{"compound": "Aurivillius-phase SrBi2Ta2O9", "space_group": "Cmc21", "system": "interstitial Co", "method": "DFT-HSE06", "remark": "a lower state may be missing; less sure for a partly filled d or f shell; an unsure finite-size correction; the host's gap is unsure; this method missed its lab check", "trap level Et − Ev (+4/+5) [eV]": 0.38, "trap depth Ec − Et (+4/+5) [eV]": 3.37}
{"compound": "aluminum nitride (AlN)", "space_group": "P6_3mc", "system": "brittle cleavage along a (10-10) sheet of Bi solutes occupying N lattice sites, wurtzite, 1.62 Bi atoms/nm² (1 per 4 primitive surface cells), charge-neutral supercell, cleaved across an interlayer spacing of 1.79 Å, both faces terminated by Al and N", "method": "DFT-r2SCAN", "remark": "not checked against measurements; may depend on the slab's thickness", "change in relaxed work of separation per Bi atom (bulk-to-surface segregation energy, negative if embrittling) [eV]": -7.93, "relative change in relaxed work of separation with respect to the pure crystal [%]": -42.4, "relaxed cleavage energy (sum over both faces) [J/m²]": 2.79}
{"compound": "Ru", "space_group": "P6_3/mmc", "system": "one argon atom captured by a single vacancy", "method": "RPBE on rescaled r2SCAN geometries", "remark": "not checked against measurements; the small cell strains the interstitial, raising its energy", "common logarithm of the vacancy content per matrix atom that puts half of the Ar in Ar–vacancy complexes at 100 °C": -106.1, "common logarithm of the vacancy content per matrix atom that puts half of the Ar in Ar–vacancy complexes at 400 °C": -59.3, "common logarithm of the vacancy content per matrix atom that puts half of the Ar in Ar–vacancy complexes at 800 °C": -37.6}
{"compound": "excess Ti atom in non-crystalline SiO2", "system": "charge state q = 0, lowest-energy site per supercell, averaged over supercells", "method": "DFT-r2SCAN", "remark": "this method missed its lab check; a learned potential made the glass", "dNN of Ti [Å]": 1.88}
{"compound": "Si2CN4", "space_group": "Aea2", "system": "Re on Si's site", "method": "DD-RSH-CAM", "remark": "spin-orbit coupling matters here, and is left out; less sure for a partly filled d or f shell", "trap level Et − Ev (+1/+2) [eV]": 1.32, "trap depth Ec − Et (+1/+2) [eV]": 6.14, "trap level Et − Ev (0/+1) [eV]": 3.14, "trap depth Ec − Et (0/+1) [eV]": 4.32, "trap level Et − Ev (-1/0) [eV]": 4.74, "trap depth Ec − Et (-1/0) [eV]": 2.72}
{"compound": "surface reaction MoI4_ad → MoI3_ad + I_ad on Si-terminated MoSi2(112) (tetragonal phase) in the presence of 19.4 coadsorbed Mo per nm²", "system": "1.24 nm² surface supercell", "method": "harmonic transition-state theory on rev-vdW-DF2", "remark": "this method missed its lab check on clean surfaces' barriers; the barrier may be too high, as the path starts above the reactants' lowest state; the surface itself rearranges; the layer rearranges into a lower form than its reference; only an estimate, as no saddle converged; may be too fast, as any rise to the separated fragments isn't counted; further bonds break past the saddle", "log10 of the reactive sticking probability at 300 °C": 0.0}
{"compound": "α-cristobalite SiO2(101) with 4.9 single silanols per nm²", "system": "band of the rock of CH2 bonded to C and Si (mixed with the antisymmetric Si-O stretch of O bonded to C and Si; one mode per cell) at the reacting site after the step O-H* + Si(nPr)(OMe)3 → O-Si(nPr)(OMe)2* + MeOH, 1.6 nm² cell", "method": "DFT-PBEsol", "remark": "not checked against measurements; the product may have lower forms; less sure, as it couples to atoms that were held; rough, from few k-points", "IR intensity per cell summed over both in-plane directions [km/mol]": 25}
{"compound": "Al-Zr compound Al3Zr", "space_group": "I4/mmm", "system": "freestanding [110]-oriented nanowire, 0.48 nm in diameter,, D0_23, 6-atom axial repeat (Al4Zr2)", "method": "RPBE on rescaled r2SCAN geometries", "largest local magnetic moment on any atom [μB]": 0.36, "minimum local magnetic moment (negative if antiparallel to the largest) [μB]": -0.02, "net magnetic moment per 6-atom cell (sum of atomic moments) [μB]": 0.72}
{"compound": "beta-SiC", "system": "Cd substituting for C (Cd(C)), in the q = +4 charge state", "method": "HSE06 (partly with r2SCAN force constants) + T-matrix", "remark": "not checked against measurements; the defect's scattering is probably a little low; a charged defect's resonance can depend on the cell's size; from a small supercell, whose images affect the defect strongly; rough, as an atom is too loosely held to be harmonic", "lowest resonance frequency in phonon scattering from the phase shifts, including broad resonances [THz]": 1.3}
{"compound": "bare anatase TiO2(101)", "system": "reaction Ti(dmae)* + Hdmae(g) → Ti(dmae)2* + H* (on O) (dmae = 2-dimethylaminoethoxide) at a top Ti atom (originally bonded to 5 O), 1.55 nm² cell", "method": "HSE06-D3(BJ)//r2SCAN+rVV10", "remark": "not checked against measurements; crowded by its periodic images", "reaction energy of the ligand's uptake [eV]": -1.52}
{"compound": "In-Ga-Zn oxide (amorphous, 2:1:3 metal atomic ratio)", "system": "O atom (bonded to 3 Zn; 2.30 Å from the defect) at interstitial H (charge +1; as a hydroxyl; nearest metals Ga at 2.4 Å, Zn at 2.6 Å, Zn at 2.7 Å, In at 2.7 Å and Ga at 3.0 Å)", "method": "HSE06 on r2SCAN geometries", "remark": "such values missed their lab check; a learned potential made the glass", "¹⁷O NMR quadrupolar coupling parameter C_Q [MHz]": 3.74}
{"compound": "diamond-cubic Ge", "space_group": "Fd-3m", "system": "Ga–vacancy pair (Ga(Ge)–V(Ge)), at the measured lattice, charge 0, spin 1/2, about Cs symmetry, nucleus: Ge with 3 Ge at 2.48 to 2.53 Å, 3.58 Å from the atom with the most spin, mean of 2 alike", "method": "DFT-HSE06", "remark": "sensitive to the k-mesh; rough, as it's sensitive to the k-mesh; the isotropic part lacks core polarization", "a_iso(⁷³Ge) [MHz]": -43.8, "anisotropic ⁷³Ge hyperfine coupling constant b (A∥ = a + 2b) [MHz]": -1.90}